compound, method, remark, insulator mass density ρ [g/cc], electronic dielectric constant of the gate insulator
amorphous BeZrO3 in contact with GaN, DFT-r2SCAN, a learned potential made the glass, 4.418, 3.886
amorphous Y0.8Si0.2O1.6 in contact with single-layer WS2, DFT-r2SCAN, a learned potential made the glass; this method failed its lab check, 4.620, 3.504
amorphous Si0.8P0.2O2.1 on 4H-SiC, DFT-r2SCAN, a learned potential made the glass, 2.182, 2.102
amorphous Mg0.6Zr0.4O1.4 in contact with Ge7Sn, DFT-r2SCAN, a learned potential made the glass; this method failed its lab check, 4.091, 3.584
amorphous Si0.7Al0.3O1.59N0.18 on 4H-SiC, DFT-r2SCAN, a learned potential made the glass, 2.367, 2.336
amorphous Si0.9Ti0.1O1.22N0.52 in contact with 4H-SiC, DFT-r2SCAN, a learned potential made the glass, 2.406, 2.715
amorphous Si0.9B0.1O0.43N1.01 in contact with 4H-SiC, DFT-r2SCAN, a learned potential made the glass, 2.584, 3.271
amorphous Hf0.8Al0.2O1.9 on SiGe3, DFT-r2SCAN, a learned potential made the glass; this method failed its lab check, 7.823, 3.777
amorphous SiO1.22N0.52 in contact with Si, DFT-r2SCAN, a learned potential made the glass; this method failed its lab check, 2.412, 2.592
amorphous Zn0.9Hf0.1O1.1 on 4H-SiC, DFT-r2SCAN, a learned potential made the glass, 5.945, 4.163
amorphous Mg0.6Al0.4O1.2 in contact with Si, DFT-r2SCAN, a learned potential made the glass; this method failed its lab check, 2.823, 2.707
amorphous Ge0.6Mg0.4O1.37N0.15 on SiGe3, DFT-r2SCAN, a learned potential made the glass; this method failed its lab check, 3.839, 2.988
amorphous Si0.8Zr0.2O2 on monolayer WSe2, DFT-r2SCAN, a learned potential made the glass; this method failed its lab check, 2.627, 2.398
amorphous SiO1.45N0.36 in contact with 4H-SiC, DFT-r2SCAN, a learned potential made the glass, 2.407, 2.474
amorphous P2O5 on InAs, DFT-r2SCAN, a learned potential made the glass; this method failed its lab check, 1.923, 1.993
amorphous Be0.9Ti0.1O0.94N0.1 in contact with GaN, DFT-r2SCAN, a learned potential made the glass, 2.562, 3.159
amorphous InLaO3 on 4H-SiC, DFT-r2SCAN, a learned potential made the glass, 6.370, 4.202
amorphous Mg0.6Ti0.4O1.4 on GaN, DFT-r2SCAN, a learned potential made the glass, 3.265, 3.624
amorphous Hf0.5Zr0.5O1.71N0.19 in contact with 4H-SiC, DFT-r2SCAN, a learned potential made the glass, 7.264, 4.635
amorphous P2O5 in contact with InGaAs2, DFT-r2SCAN, a learned potential made the glass; this method failed its lab check, 1.923, 1.993
amorphous Hf0.7Nb0.3O1.56N0.39 in contact with GaN, DFT-r2SCAN, a learned potential made the glass, 7.808, 4.992
amorphous P0.7Al0.3O1.89N0.21 in contact with GaN, DFT-r2SCAN, a learned potential made the glass, 2.204, 2.189
amorphous Si0.9B0.1O0.78N0.78 in contact with 4H-SiC, DFT-r2SCAN, a learned potential made the glass, 2.433, 2.861
amorphous La0.6Ga0.4O1.5 on Si, DFT-r2SCAN, a learned potential made the glass; this method failed its lab check, 5.566, 3.756